{"compound": "Ta3NbW2C3", "space_group": "P3m1", "method": "DFT-PBEsol", "elastic stiffness c33 [GPa]": 528.2, "elastic stiffness c44 [GPa]": 144.3, "ν_VRH": 0.269, "longitudinal sound velocity v_l (polycrystalline) [km s⁻¹]": 5.816, "transverse elastic wave velocity in the polycrystal [km s⁻¹]": 3.270, "elastic-constant Debye temperature T_D [K]": 458.5}
{"compound": "IrCuAl3", "space_group": "I4mm", "method": "hybrid DFT (HSE06)", "elastic stiffness c33 [GPa]": 155.1, "elastic stiffness c44 [GPa]": 24.66, "ν_VRH": 0.370, "longitudinal sound velocity v_l (polycrystalline) [km s⁻¹]": 4.941, "transverse elastic wave velocity in the polycrystal [km s⁻¹]": 2.243, "elastic-constant Debye temperature T_D [K]": 312.6}
{"compound": "Sr2Cd2SiGe", "space_group": "P4mm", "method": "DFT-PBEsol", "elastic stiffness c33 [GPa]": 81.71, "elastic stiffness c44 [GPa]": 29.92, "Drude plasma frequency for light polarized along c [eV]": 0.958, "ν_VRH": 0.239, "longitudinal sound velocity v_l (polycrystalline) [km s⁻¹]": 4.001, "transverse elastic wave velocity in the polycrystal [km s⁻¹]": 2.344}
{"compound": "Sc2HfInC", "space_group": "P4/mmm", "method": "hybrid DFT (HSE06)", "elastic stiffness c33 [GPa]": 307.9, "elastic stiffness c44 [GPa]": 94.38, "ν_VRH": 0.177, "longitudinal sound velocity v_l (polycrystalline) [km s⁻¹]": 5.981, "transverse elastic wave velocity in the polycrystal [km s⁻¹]": 3.747, "elastic-constant Debye temperature T_D [K]": 465.0}
{"compound": "Hf5S3Se5Te2", "space_group": "P3m1", "method": "rVV10", "elastic stiffness c33 [GPa]": 42.97, "elastic stiffness c44 [GPa]": 10.60, "ν_VRH": 0.239}
{"compound": "HfZrGe", "space_group": "P4/nmm", "method": "DFT-PBEsol", "elastic stiffness c33 [GPa]": 280.9, "elastic stiffness c44 [GPa]": 70.40, "ν_VRH": 0.297}
{"compound": "TaV2N3", "space_group": "P31m", "method": "DFT-PBEsol", "elastic stiffness c33 [GPa]": 528.3, "elastic stiffness c44 [GPa]": 38.03, "ν_VRH": 0.389, "longitudinal sound velocity v_l (polycrystalline) [km s⁻¹]": 6.413, "transverse elastic wave velocity in the polycrystal [km s⁻¹]": 2.736, "elastic-constant Debye temperature T_D [K]": 411.6}
{"compound": "BaCaPF", "space_group": "P4/nmm", "method": "DFT-PBEsol", "elastic stiffness c33 [GPa]": 43.96, "elastic stiffness c44 [GPa]": 12.20, "ν_VRH": 0.318, "longitudinal sound velocity v_l (polycrystalline) [km s⁻¹]": 3.997, "transverse elastic wave velocity in the polycrystal [km s⁻¹]": 2.064, "elastic-constant Debye temperature T_D [K]": 235.7}
{"compound": "Ba2Cd2P2O", "space_group": "I4/mmm", "method": "DFT-PBEsol", "elastic stiffness c33 [GPa]": 79.77, "elastic stiffness c44 [GPa]": 16.42, "ν_VRH": 0.286, "longitudinal sound velocity v_l (polycrystalline) [km s⁻¹]": 3.850, "transverse elastic wave velocity in the polycrystal [km s⁻¹]": 2.108, "elastic-constant Debye temperature T_D [K]": 243.2}
{"compound": "RbZnAs", "space_group": "P63/mmc", "method": "DFT-PBEsol", "elastic stiffness c33 [GPa]": 47.23, "elastic stiffness c44 [GPa]": 15.09, "ν_VRH": 0.221, "longitudinal sound velocity v_l (polycrystalline) [km s⁻¹]": 3.841, "transverse elastic wave velocity in the polycrystal [km s⁻¹]": 2.299, "elastic-constant Debye temperature T_D [K]": 250.4}
{"compound": "LuCoIrGe2", "space_group": "I-4m2", "method": "DFT-PBEsol", "elastic stiffness c33 [GPa]": 273.7, "elastic stiffness c44 [GPa]": 74.37, "ν_VRH": 0.302, "longitudinal sound velocity v_l (polycrystalline) [km s⁻¹]": 4.649, "transverse elastic wave velocity in the polycrystal [km s⁻¹]": 2.478, "elastic-constant Debye temperature T_D [K]": 327.2}
{"compound": "Pt2TeS3", "space_group": "P-3m1", "method": "HSE06+D3(BJ)", "remark": "doubtful: it relaxed to a cell whose proportions differ from the given one's by over 8%", "elastic stiffness c33 [GPa]": 42.32, "elastic stiffness c44 [GPa]": 48.88, "highest zone-center phonon frequency of the computed cell [cm⁻¹]": 363.8, "E_mix (ref. PtS2 and PtTe2, both P-3m1) [meV/atom]": 46.44, "ν_VRH": 0.217}
{"compound": "Zr4TiIn", "space_group": "P4/mmm", "method": "DFT-PBEsol", "elastic stiffness c33 [GPa]": 134.9, "elastic stiffness c44 [GPa]": 45.72, "ν_VRH": 0.342, "longitudinal sound velocity v_l (polycrystalline) [km s⁻¹]": 4.631, "transverse elastic wave velocity in the polycrystal [km s⁻¹]": 2.267, "elastic-constant Debye temperature T_D [K]": 274.3}
{"compound": "YPdMgGe2", "space_group": "I-4m2", "method": "hybrid DFT (HSE06)", "elastic stiffness c33 [GPa]": 171.8, "elastic stiffness c44 [GPa]": 65.90, "ν_VRH": 0.258, "longitudinal sound velocity v_l (polycrystalline) [km s⁻¹]": 5.116, "transverse elastic wave velocity in the polycrystal [km s⁻¹]": 2.921, "elastic-constant Debye temperature T_D [K]": 363.4}
{"compound": "LaAgMgGa4", "space_group": "P4/mmm", "method": "HSE12s", "elastic stiffness c33 [GPa]": 145.5, "elastic stiffness c44 [GPa]": 39.06, "ν_VRH": 0.243, "longitudinal sound velocity v_l (polycrystalline) [km s⁻¹]": 4.278, "transverse elastic wave velocity in the polycrystal [km s⁻¹]": 2.493, "elastic-constant Debye temperature T_D [K]": 295.8}
{"compound": "LiNi2IO6", "space_group": "R3", "method": "CAM-B3LYP", "elastic stiffness c33 [GPa]": 174.4, "elastic stiffness c44 [GPa]": 43.76, "maximum local spin moment [Bohr magnetons]": 1.749, "ν_VRH": 0.267, "longitudinal sound velocity v_l (polycrystalline) [km s⁻¹]": 5.900, "transverse elastic wave velocity in the polycrystal [km s⁻¹]": 3.325}